Relaxed structures from a DFT study of the gas-phase protolysis HfI4 + CH3C(O)OH → Hf(CH3C(O)O)I3 + HI

They can include metastable forms and fragments. Learned potentials proposed many of the starting structures.

A free molecule (2 C, 3 H, 1 Hf, 3 I and 2 O atoms, singlet), relaxed in ωB97X-D3(BJ):
11
pbc="F F F"
Hf 1.258 0.479 1.293
C -1.463 -0.55 -1.521
H -1.614 -1.637 -1.421
H -1.056 -0.351 -2.521
H -2.425 -0.045 -1.368
C -0.485 -0.132 -0.475
O 0.782 -0.246 -0.667
O -0.845 0.321 0.654
I 0.934 -1.121 3.387
I 3.861 0.222 0.74
I 1.052 3.059 1.897

The reactants' complex (2 C, 4 H, 1 Hf, 4 I and 2 O atoms, singlet), relaxed in ωB97X-D3(BJ):
13
pbc="F F F"
Hf 1.649 0.904 1.197
I 0.467 -0.287 3.287
I 0.499 3.158 0.155
I 3.437 2.307 2.601
I 3.402 -0.464 -0.295
C -1.445 -1.622 -1.009
H -2.234 -1.552 -1.766
H -0.633 -2.285 -1.342
H -1.855 -2.042 -0.077
C -0.872 -0.282 -0.688
O 0.133 -0.166 0.021
O -1.501 0.749 -1.186
H -1.046 1.583 -0.898
